With r2SCAN+rVV10+SOC, we obtain for Mg<sub>6</sub>IrZn in I4/mmm, tetragonal a density of states N(E) averaged over approximately E<sub>F</sub> ± 0.4 eV of 0.296 states/eV per atom.

With rev-vdW-DF2, we obtain for a two-dimensional (2D) nanosheet of Hf<sub>3</sub>S<sub>2</sub>Se<sub>2</sub>Te<sub>2</sub> in C2, monoclinic (number of layers: 2) (remark: doubtful: the gap is so narrow that the bands may be inverted) an effective mass of electrons of 0.34 m_e.

Calculations on the (101) surface of TaRu5Si4 in P4/mmm (11.4 Å film) with r²SCAN yield a specific surface energy of 2.83 J/m2.

Calculations on MgBeCdSe3 in Cc with r²SCAN yield an E<sub>f</sub> of -1.02 eV/atom.

Calculations on substitutional Ga on the Bi site (site 1 of 2) in rhombohedral barium bismuth oxide in R-3, rhombohedral (on 1 of 6 sublattice sites) with HSE yield an energy of substitution of -1.30 eV.

Calculations on a neutral Cd vacancy (next to 3 S and 1 Se) in CdZn2S2Se in Cm (36-atom cell) with r²SCAN (remark: doubtful: the moment doesn't fit the electron count, so bands are partly filled on this k-mesh) yield a cell spin magnetic moment of 0.625 μB and a maximum spin magnetic moment on a single atom of 0.102 μB.

With GGA-PBEsol, we obtain for the (100) face of Nb<sub>2</sub>WTiO<sub>8</sub> in Cmmm, orthorhombic (10.2 Å thick film) a density of states N(E) averaged over approximately E<sub>F</sub> ± 0.2 eV of 0.451 states/eV per atom.

Calculations on the (11-20) face of Pd<sub>3</sub>Au<sub>2</sub>In<sub>2</sub>Sn in R3m, rhombohedral (8.8 Å thick film) with PET-OMAD-S (machine-learned potential) (remark: doubtful: the cells may differ in a second way, such as a distortion that only some of them made, so their differences needn't come from the stated change) yield a specific surface energy of 0.85 J/m2.

With GGA-PBEsol, we obtain for the (001) surface of LiVSi2O6 in C2/c (4.9 Å film) an ionization potential of 4.74 eV.

Calculations on neutral Mg on the Al site in CaMg<sub>8</sub>Al<sub>4</sub> in C2/m, monoclinic (26-atom simulation cell, with respect to the elemental phases) with LDA (remark: doubtful: it includes the strain energy of another functional's geometry) yield a formation energy E<sub>f</sub> of 0.09 eV.

With SOGGA, we obtain for a neutral Sb vacancy in La5Ge2Sb in Fmmm (32-atom cell, from the pure elements) (remark: doubtful: it includes the strain energy of another functional's geometry) a formation energy E<sub>f</sub> of 3.84 eV.

With r2SCAN+rVV10, we obtain for a two-dimensional (2D) nanosheet of ZrSn<sub>2</sub>S<sub>2</sub>Se<sub>4</sub> in C2/m, monoclinic (number of layers: 2) an ionization potential of 6.22 eV.

With LDA, we obtain for Ge substituting for Al in BaZn3Al4 in P4/mmm (1 in 16) (remark: doubtful: it includes the strain energy of another functional's geometry) an energy of substitution of -0.03 eV.

With rev-vdW-DF2, we obtain for MoOI<sub>2</sub>Cl<sub>2</sub> in P1, triclinic a mean atomic volume of 26.3 A^3/atom.

Calculations on the (010) face of alpha-osmium tetraphosphide (9.3 Å thick film) with HSE yield an ionization potential of 5.89 eV.

With SevenNet-l3i5+D3(BJ) (machine-learned potential), we obtain for the (100) face of BaCdBiF in P4/nmm, tetragonal (6.9 Å thick film) a specific surface energy of 0.52 J/m2.